crystal  space group  case  functional  remark  result
non-crystalline Ga-Zn oxide of metal composition Ga:Zn = 2:1  -  O atom (bonded to 2 Ga and 1 Zn; 2.73 Å from the defect) at interstitial H (charge -1; as a hydroxyl; nearest metals Ga at 2.4 Å, Zn at 2.4 Å, Ga at 2.7 Å, Ga at 2.9 Å and Ga at 2.9 Å)  r2SCAN  not checked against measurements; a learned potential made the glass; metals trap two of the electrons, and in HSE06 such forms are almost never as stable as charge +1; includes a lasting rearrangement of the glass; without the cell's charged background, about 0.2 eV higher per unit of positive charge; with the core hole its sign may differ  initial-state oxygen 1s core-electron binding energy minus its mean value in the film without defects 0.15 eV; O 1s binding energy shift in the initial-state approximation, relative to the same atom without the defect 0.21 eV
In-Ga-Zn oxide (amorphous, 1:1:4 metal atomic ratio)  -  O atom (bonded to 2 Ga and 1 Zn at 1.79 to 2.10 Å), pristine structure from quench run 2  r2SCAN  such values missed their lab check; a learned potential made the glass  nuclear quadrupole coupling constant C_Q of ¹⁷O 4.64 MHz; asymmetry parameter η of the electric field gradient tensor 0.77
corundum (Al$_{2}$O$_{3}$)  -  C substitutional on O ($\mathrm{C_{O}}$), charge -2, C1 symmetry, local vibrational mode: the 2nd highest of 2  PBEsol at r²SCAN's lattice  its lab check passed, but had no case like this; may lie within the host's longitudinal optical band  harmonic vibrational frequency 894 1/cm
the gas-phase dissociative electron attachment e⁻ + IrClBr3 → IrClBr2⁻ + Br  -  -  PBE0-D3(BJ)//ωB97X-D3(BJ)  not checked against measurements; a ground state's spin is unsure  reaction threshold energy from thermochemistry at 0 K -1.40 eV
rutile TiO$_{2}$ supercell (8 formula units) containing 1 oxygen vacancy and 2 Sc substituting for Ti  -  lowest-energy configuration found, (001) film under 0% biaxial strain, space group Imm2  r²SCAN+rVV10  not checked against measurements  O contribution to the valence band maximum 0.99; proportion of the conduction band edge derived from titanium states 0.90; proportion of the conduction band edge derived from oxygen states 0.08
the gas-phase ion-pair formation e⁻ + MoOBr3 → MoOBr2⁺ + Br⁻ + e⁻  -  -  PBE0-D3(BJ)//ωB97X-D3(BJ)  not checked against measurements  reaction threshold energy from thermochemistry at 0 K 8.48 eV
gas-phase dissociative electron attachment e⁻ + NMe2Pr → CH3NCH2CH2CH3 + CH3⁻  -  parent molecule: N,N-dimethylpropylamine  r²SCAN-D4//ωB97X-D3(BJ)  not checked against measurements  reaction threshold energy from thermochemistry at 0 K 2.98 eV
CH$_{3}$CHC/TiSi(210) adsorption system (Si-terminated surface, crystal axes chosen so that b < c < a)  -  -  rev-vdW-DF2  -  d$_{min}$(C–Si), adsorbate C to surface Si 1.90 Å; d$_{min}$(C–Ti), adsorbate C to surface Ti 2.08 Å; max. C-C bond length (adsorbate) 1.50 Å; longest intra-adsorbate C-H bond length 1.11 Å
aqueous conversion of [HfF5(H2O)2]⁻ (pentagonal bipyramidal, singlet) to [HfF5(H2O)]⁻ (octahedral, singlet)  -  water in the balanced reaction taken as liquid  PBE0-D3(BJ)/SMD//B3LYP-D4 with no outer waters  not checked against measurements  standard Gibbs free energy change at 25 °C -25.7 kJ mol⁻¹
low quartz (SiO$_{2}$)  -  Mg–N complex ($\mathrm{Mg_{Si}}$–$\mathrm{N_{O}}$), charge +1, spin 1, about C1 symmetry, nucleus: Si with 3 O at 1.59 to 1.60 Å and 1 N at 1.93 Å, 1.93 Å from the atom with the most spin  HSE06  -  atomic spin population (Voronoi partitioning) 0.038 electrons; local s-channel spin population (PAW-sphere projection) 0.004 electrons; net p-electron spin within the atom's projector augmented-wave sphere 0.007 electrons; d-orbital spin population in the atom's PAW sphere 0.008 electrons
isolated neutral Se–Ba atom pair  -  energetically most favorable electronic state identified  scalar-relativistic r²SCAN  -  energy of the HOMO with the atoms 1.3 Å apart -2.69 eV; energy of the HOMO with the atoms 1.4 Å apart -2.51 eV; energy of the HOMO with the atoms 1.5 Å apart -2.65 eV; energy of the HOMO with the atoms 1.6 Å apart -2.69 eV; energy of the HOMO with the atoms 1.8 Å apart -2.60 eV; energy of the HOMO with the atoms 2 Å apart -3.16 eV
Ge dangling-bond defect of the Ge_2O≡Ge type near the interface of GeO$_{2}$ on Ge(001)  -  0.9 Å into the Ge from interface 1, total charge 0, reaction: Ge• + H2O → Ge-OH + H  r2SCAN  one path at one site in one model; the released atom ends up bonded, not free; an end point may not be fully relaxed; the path dips below its start; not checked against measurements  initial-state energy on the reaction path, measured from the bare neutral dangling bond and isolated H$_{2}$O 0.01 eV
gaseous OsS3  -  name: osmium trisulfide  ωB97X-D3(BJ)  -  mode 1 harmonic frequency (6 modes sorted low to high) 102 1/cm; mode 2 harmonic frequency (6 modes sorted low to high) 172 1/cm; mode 3 harmonic frequency (6 modes sorted low to high) 172 1/cm; mode 4 harmonic frequency (6 modes sorted low to high) 591 1/cm; mode 5 harmonic frequency (6 modes sorted low to high) 600 1/cm; mode 6 harmonic frequency (6 modes sorted low to high) 600 1/cm
tetragonal (P42/nmc) HfO2 with Ti on 6.25% of the cation sites  -  clamped to the polar phase's (001) plane at -2% biaxial strain, in its own lowest orientation, one quasi-random Hf30Ti2O64 cell  LDA  the same calculation in r2SCAN+rVV10 missed its lab check; the tetragonal cell is distorted, and is tetragonal only on average  ⟨ε^S⟩, static relative permittivity 30.9; static ε$_{zz}$ at fixed strain (z along both the film normal and the fourfold axis) 19.6; lowest eigenvalue of the clamped static dielectric tensor 19.4; middle eigenvalue of the static dielectric tensor at fixed strain 31.3; highest principal static relative permittivity at constant strain 41.9
bare copper(111)  -  tetrakis(dimethylamido)zirconium adsorbed, simulation cell cross-section 0.88 nm²  r²SCAN+rVV10  crowded by its periodic images  μ$_{cell}$(after adsorption) − μ$_{cell}$(before adsorption), positive for the positive end outward 0.76 e Å; adsorbate-induced work function shift -1.56 eV; shift in the adsorption energy due to zero-point vibrations 0.06 eV; harmonic adsorption entropy at 250 °C and 1 bar -280 J/(mol K)
amorphous InGaZnO$_{4}$ (a-InGaZnO$_{4}$)  -  Zn atom (bonded to 5 O; 3.80 Å from the defect) at an O vacancy (charge 0; the missing O was bonded to 1 In, 1 Ga and 1 Zn; nearest metals In at 1.6 Å, Ga at 1.6 Å, Zn at 2.7 Å, Zn at 3.1 Å and Ga at 3.4 Å)  LAK on r²SCAN geometries  such values missed their lab check; a learned potential made the glass  ⁶⁷Zn quadrupole coupling constant (C_Q) 12.1 MHz
Mn on the Mo site at the (112)[1$\bar{1}$0] symmetric tilt grain boundary in C11b MoSi$_{2}$  -  one solute per 0.82 nm² of boundary area  PBEsol  not checked against measurements  min E$_{seg}$ vs. substitutional solute in bulk MoSi$_{2}$ (E$_{seg}$ < 0: segregation favored) -0.25 eV
NH$_{2}$/NH-terminated amorphous Si$_{3}$N$_{4}$ (4.3 NH$_{2}$/nm², 4.3 NH/nm²)  -  reaction N-H* + HfCpCl3 → N-HfCl3* + CpH (HfCpCl3 = trichloro(cyclopentadienyl)hafnium), simulation cell cross-section 1.16 nm²  r²SCAN+rVV10  one patch of a glass that a learned potential made; the slab has a lower form  H–C separation at the saddle point for the bond that forms 1.39 Å; Hf–N separation at the saddle point for the bond that forms 2.19 Å; d$_{TS}$(N–H) of the bond cleaved in the reaction 1.40 Å; lower bound on the imaginary frequency of the transition state 1228 1/cm
clean (0001) surface of cobalt  -  surface Co atom (bonded to H and 9 Co; level with the adsorbate-free surface's top heavy atom; one of 6 alike) beside reacted AsH3 (split into As (on Co) and 3 × H (on Co)), at a coverage of 1.19/nm²  PBEsol ΔSCF on r²SCAN+rVV10 geometries  its lab check passed, but had no case like this; its calibration, in a metal, may not carry over; other products may be lower; about the mean of a spin-split line  binding energy of the Co 2p3/2 photoemission line (zero at the Fermi level, calibrated using one measured line) 778.18 eV
sinoite (Si$_{2}$N$_{2}$O)  -  vacancy–H complex ($\mathrm{V_{N}}$–$\mathrm{H_{i}}$), charge -1, spin 1/2, about C1 symmetry, nucleus: Si with 1 O at 1.65 Å, 2 N at 1.75 to 1.77 Å and 1 Si at 2.52 Å, 3.11 Å from the atom with the most spin  r²SCAN on HSE06 geometries  this charge is never the stable one  atomic spin population (Voronoi partitioning) 0.147 electrons
bixbyite In$_{2}$O$_{3}$  Ia$\bar{3}$  Na substitutional on In ($\mathrm{Na_{In}}$), ground-state configuration in each charge state  HSE06  not checked against measurements  relaxation volume ΔV$_{rel}$ of the 0 charge state 2.7 Å3; (dE_f/dε_∥)_min over orientations, (001) biaxial strain, tension positive, q = 0 -98 meV/%; upper bound over defect orientations of the formation energy change per unit tensile biaxial strain in the (001) plane, defect charge 0 92 meV/%; lowest slope of formation energy vs. tensile strain among defect orientations, uniaxial stress along [110], charge 0 -33 meV/%; strain derivative of the defect formation energy for uniaxial stress along [110] (tensile strain positive), charge state 0, maximum over defect orientations 74 meV/%
In-Ga-Zn oxide (amorphous, 1:1:2 metal atomic ratio)  -  O atom (bonded to 2 In and 2 Zn; 2.81 Å from the defect) at interstitial H (charge +1; as a hydroxyl; nearest metals In at 2.5 Å, In at 2.6 Å, Zn at 2.7 Å, In at 2.8 Å and Zn at 2.8 Å)  r2SCAN  such values missed their lab check; a learned potential made the glass  nuclear quadrupole coupling constant C_Q of ¹⁷O -3.06 MHz; asymmetry parameter η of the electric field gradient tensor 0.82
RuCp2 adsorbed on a free monolayer of h-BN  -  coverage 0.74 per nm², intact  rev-vdW-DF2//r²SCAN+rVV10  not checked against measurements  energy of adsorption, negative when adsorption is favorable -0.42 eV
gas-phase abstraction TaH3Cp2 + H → TaH2Cp2 + H2  -  -  transition-state theory with Eckart tunneling on PBE0-D3(BJ)//ωB97X-D3(BJ)  not checked against measurements; strong spin-orbit coupling is left out  decadic logarithm of the reaction rate constant in cm³ per molecule per second at 100 °C in the high-pressure limit -9.7; decadic logarithm of the reaction rate constant in cm³ per molecule per second at 200 °C in the high-pressure limit -9.8; decadic logarithm of the reaction rate constant in cm³ per molecule per second at 300 °C in the high-pressure limit -9.8; decadic logarithm of the reaction rate constant in cm³ per molecule per second at 400 °C in the high-pressure limit -9.8